First-principles data

At the PBEsol+DMFT level, NbMo₃S₇Se (P3m1) shows a computed bandgap of 0.00 eV.

At the PET-OMat-S (machine-learned potential) level, Cr₂ZnN (P6₃/mmc) (remark: doubtful: it relaxed to a cell whose proportions differ from the given one's by over 8%) shows a cell volume per atom of 11.2 Å^3/atom.

According to vdW-DF-cx, MgZn₅O₆ (C222) (biaxially strained by -1.6% in the (010) plane) has a direction-averaged hole mass mh (harmonic mean) of 0.577 m_0.

At the N12-SX level, Cs₃Ag₂I (P4/mmm) (uniaxial strain ε = -1.5% along [100]) shows a computed bandgap of 0.40 eV.